WC run on Ca2AuAg (space group Fm-3m), lead on the gold site, substituted fraction x = 1/8 finished: mean density of states in a window of roughly ±0.4 eV centred on EF = 0.589 states/eV per atom
SOGGA run on ordered Ta0.5Nb0.5W (space group Pmmm), neutral niobium vacancy, 32-site supercell finished: mean density of states in a window of roughly ±0.4 eV centred on EF = 0.743 states/eV per atom
GGA-PBEsol run on ordered Ba0.5Sr0.5MgIn3 (space group C222) finished: mean density of states in a window of roughly ±0.4 eV centred on EF = 0.312 states/eV per atom, Voigt–Reuss–Hill shear modulus = 26.76 GPa, isotropic Young's modulus in the Voigt–Reuss–Hill (VRH) scheme = 65.96 GPa, highest Γ-point phonon frequency of the simulation cell = 212.6 cm⁻¹, ΔH_mix relative to SrMgIn3 (I-4m2) and BaMgIn3 (I-4m2) = 1.895 meV/atom, ν_VRH = 0.232
GGA-PBEsol run on Zr2Cu2Ga3 (space group P2_1/m), neutral gallium-on-zirconium antisite (9-fold site), 28-site supercell finished: mean density of states in a window of roughly ±0.4 eV centred on EF = 0.400 states/eV per atom
r2SCAN+SOC run on Ta3Fe (space group Pm-3n) finished: mean density of states in a window of roughly ±0.4 eV centred on EF = 0.700 states/eV per atom
MS1 run on TaNb2Mn3 (space group P4/mmm), neutral manganese vacancy (next to 4 Nb and 4 Ta), 24-site supercell finished: mean density of states in a window of roughly ±0.4 eV centred on EF = 0.395 states/eV per atom
GGA-PBEsol run on Mo2Ru3Co2 (space group P3m1), tungsten on the molybdenum site (site 2 of 4), with 8.33% tungsten finished: mean density of states in a window of roughly ±0.4 eV centred on EF = 1.060 states/eV per atom, DOS spin polarization near EF = -7.30 %, net magnetic moment of the simulation cell (spin only) = 12.29 μB, largest local magnetic moment (spin contribution) = 1.563 μB
r2SCAN+SOC run on NbS (space group P3m1), In substituting for Nb, 1 in 18 finished: mean density of states in a window of roughly ±0.4 eV centred on EF = 0.619 states/eV per atom
LDA run on MgScCu4 (space group F-43m) finished: mean density of states in a window of roughly ±0.4 eV centred on EF = 0.509 states/eV per atom
r²SCAN run on Sc4GaC2Bi (space group P-6m2), neutral scandium vacancy (site 1 of 2), 32-site supercell finished: mean density of states in a window of roughly ±0.4 eV centred on EF = 0.435 states/eV per atom
r²SCAN run on CoNi3Ge4 (space group Pm), neutral germanium vacancy (site 3 of 4), 32-site supercell finished: mean density of states in a window of roughly ±0.4 eV centred on EF = 0.412 states/eV per atom
r²SCAN run on ScSe (space group P6_3/mmc), neutral selenium vacancy (site 1 of 2), 32-site supercell finished: mean density of states in a window of roughly ±0.4 eV centred on EF = 0.556 states/eV per atom
MVS run on A15 Mo3Ir, hafnium on the molybdenum site, with 8.33% hafnium (remark: doubtful) finished: mean density of states in a window of roughly ±0.4 eV centred on EF = 1.065 states/eV per atom
vdW-DF-cx run on ordered TaW0.5Mo0.5S4 (space group P-6m2) finished: mean density of states in a window of roughly ±0.4 eV centred on EF = 0.345 states/eV per atom
LDA run on Pt2Ni5Al7 (space group P2/m) finished: mean density of states in a window of roughly ±0.4 eV centred on EF = 0.395 states/eV per atom
r2SCAN+SOC run on Zr6MoAg (space group C2/m), tungsten on the molybdenum site, substituted fraction x = 1/4 finished: mean density of states in a window of roughly ±0.4 eV centred on EF = 1.030 states/eV per atom